DFT results

| Crystal | Symmetry | System | Functional | Remark | Result |
|---|---|---|---|---|---|
| AgCdAlTe₃ | Cm, No. 8 | - | r2SCAN+rVV10 | - | density 5.50 g/cm³; energy above competing phases 20 meV/atom; cohesive energy 3.04 eV/atom |
| In₃Al₃SiS₈ | P222, No. 16 | - | GGA-PBEsol | - | volume 23.1 Å³ per atom |
| Ga₂Ge₂O₇ | P2₁/c, No. 14 | carriers: electrons | HSE | - | least vertical distance from the electrons' band to the next, near its edge, in HSE06, up to 5 eV 2.22 eV |
| CsCdAs | P4/nmm, No. 129 | - | r2SCAN+rVV10 | - | volume 30.8 Å³ per atom |
| V6NiGe | Pm-3 | - | GGA-PBEsol | - | energy of formation -0.24 eV per atom |
| Tl₄TiO₄ (3 1 2) | P4₂/n, No. 86 | - | r2SCAN+rVV10 | - | surface energy 0.36 J/m² |
| Na₂Bi₂HfTi₂O₁₀ | P2₁/c, No. 14 | - | r2SCAN+rVV10 | - | net moment 0.00 μB per atom |
| PbHfO₄ | Cmmm, No. 65 | - | the study of doping limits (r2SCAN+rVV10, against HSE06's band edges) | - | n-type doping limit below the conduction-band bottom -0.54 eV |
| Pt₁₄AlGe (1 0 2) | P4/mmm, No. 123 | - | r²SCAN | - | surface energy 1.69 J/m² |
| RbAgTe | P-1 | (010) surface | r2SCAN+rVV10 | - | ionization potential 3.99 eV |
| Y₄Rh₃Pt₉ | Pm3̄m, No. 221 | - | r²SCAN | - | computed band gap 0.00 eV |
| rock-salt MnO | - | - | HSE | - | computed least direct gap 3.66 eV |
| CaPtSiO₅ | Pbam, No. 55 | neutral O vacancy | r²SCAN | - | change of the net moment by a vacancy 0.00 μB |
| GdMg₃N₃ | P6₃/mmc, No. 194 | - | r²SCAN | the magnetic order is undecided | net moment 1.00 μB per atom |
| LaReBeB₃ (2 2 1) | Cmmm, No. 65 | - | r²SCAN | - | surface energy 1.82 J/m² |
| BeGa₂SnAs₄ | I4̄, No. 82 | - | r²SCAN | - | density 5.22 g/cm³; energy above competing phases 2 meV/atom; cohesive energy 3.38 eV/atom |